Calculations on NaLaTiO4 in P4/nmm with r2SCAN yield a D_calc of 4.91 g/cm3, an energy above the convex hull of competing phases of 2 meV atom⁻¹ and a cohesive energy of the solid of 6.25 eV per atom.

Calculations on trigonal Ti3NbSn2C2 in P3m1, No. 156 with r2SCAN+rVV10 yield a D_calc of 6.92 g/cm3, an energy above the convex hull of competing phases of -1 meV atom⁻¹, a cohesive energy of the solid of 6.24 eV per atom and a total DOS at the Fermi energy of 0.48 per eV per atom.

With r2SCAN, we obtain for Ca2Au6Ge3 in P-62m a D_calc of 10.79 g/cm3, an energy above the convex hull of competing phases of 26 meV atom⁻¹, a cohesive energy of the solid of 3.75 eV per atom and a total DOS at the Fermi energy of 0.40 per eV per atom.

With r2SCAN, we obtain for tetragonal TaNi9Ge2 in P4/mmm, No. 123 a D_calc of 10.42 g/cm3, an energy above the convex hull of competing phases of 2 meV atom⁻¹, a cohesive energy of the solid of 5.05 eV per atom and a total DOS at the Fermi energy of 0.31 per eV per atom.